Calculated properties

tetragonal Na<sub>3</sub>SbS<sub>4</sub> (P-42<sub>1</sub>c) / r2SCAN+rVV10 / E<sub>form</sub> -0.94 eV atom⁻¹
orthorhombic perovskite TcSrO<sub>3</sub> (Pnma) / DFT-HSE06 / E<sub>form</sub> -2.28 eV atom⁻¹
tetragonal AlBe<sub>2</sub>AgTe<sub>4</sub> (I-4) / r2SCAN+rVV10 / E<sub>form</sub> -0.40 eV atom⁻¹
ThTaMoO6 (Pna21) / r2SCAN+U+rVV10 / E<sub>form</sub> -3.21 eV atom⁻¹
AlTe (C2/m) / r2SCAN+rVV10 / E<sub>form</sub> -0.43 eV atom⁻¹
trigonal TcRe<sub>3</sub>C<sub>2</sub> (P-3m1) / DFT-r2SCAN / E<sub>form</sub> -0.09 eV atom⁻¹
monoclinic TcTa<sub>7</sub>ZnCu<sub>7</sub>N<sub>16</sub> (C2/m) / DFT-r2SCAN / E<sub>form</sub> -0.61 eV atom⁻¹
orthorhombic ScNdO<sub>3</sub> (Pnma) / DFT-r2SCAN / E<sub>form</sub> -3.79 eV atom⁻¹